When the gas-phase dissociation GeCl2(NEt2)⁻ → GeCl2⁻ + NEt2 is calculated with ωB97M-V//ωB97X-D3(BJ) (remark: not checked against measurements), the dissociation energy (T = 0 K) is 2.79 eV.
When the gas-phase dissociation TiH3(SH)⁺ (rearranged) → TiH3⁺ (rearranged) + SH is calculated with ωB97M-V//ωB97X-D3(BJ) (remark: not checked against measurements; unsure, as CCSD(T) disagrees), the dissociation energy (T = 0 K) is 2.66 eV.
When the gas-phase dissociation Ru(C2H4)(CO)3⁺ → Ru(CO)3⁺ + C2H4 is calculated with ωB97M-V//ωB97X-D3(BJ) (remark: not checked against measurements; far from the other functionals), the dissociation energy (T = 0 K) is 1.64 eV.
We ran ωB97M-V//ωB97X-D3(BJ) on the gas-phase dissociation Cu(OMe)⁺ → Cu + OCH3⁺ (rearranged) (remark: not checked against measurements) and found that its dissociation energy (T = 0 K) is 1.36 eV.